First-principles data

hybrid DFT (HSE06) predicts that AlCa2GeP [No. 2] has a calculated widest band gap in the vicinity of the Fermi level of 0.464 eV and a calculated gap between the highest occupied and lowest unoccupied levels of 0.464 eV.

PET-OMAD-S (machine-learned potential) gives WZrO4 [No. 141] a V/N of 10.3 A^3/atom.

hybrid DFT (HSE06) gives Al on the Ga site in GaRh2Sc4 [No. 166] (substitution level 1/4) a density of electronic states g(E) within roughly 0.4 eV on either side of the Fermi level of 0.426 states/eV per atom.

HISS predicts that Sc4PtPd2Zn [C2/m] has a calculated energy gap of 0.00 eV.